Simulation summary

| formula | symmetry | system | measured | method | remark | surface energy γ [J/m²] |
|---|---|---|---|---|---|---|
| zinc-blende OZn(110) surface | - | 6.4 Å film | - | rigid-ion Morse (force field) | - | 1.3 |
| CN4Si2(100) surface | Aea2, orthorhombic | 8.3 Å film | - | optB88-vdW | doubtful: it includes the strain energy of another functional's geometry | 1.4 |
| CuNi(100) surface | C2/m, monoclinic | 6.2 Å film | - | PBEsol | - | 2.3 |
| Cu | Fm-3m | (001) surface, 5.5 Å film | Cu (Fm-3m): mean surface energy 1.67 J/m² (near melting point) | r2SCAN | - | 1.7 |
| β-Ge3N4(0001) surface | P6_3/m, hexagonal | 7.8 Å film | - | PBE+D3(BJ) | doubtful: it includes the strain energy of another functional's geometry | 2.2 |
| SSiZr(100) surface | P4/nmm, tetragonal | 3.5 Å film | - | PBEsol | - | 1.3 |
| β-N4Si3(0001) surface | P6_3/m, hexagonal | 7.3 Å film | N4Si3 (phase not stated): mean surface energy 1.8 J/m² (clean powder) | PBE | - | 2.7 |
| ZrTiNiSi3 | Amm2 | (010) surface, 3.7 Å film | - | RPBE | doubtful: it includes the strain energy of another functional's geometry | 1.5 |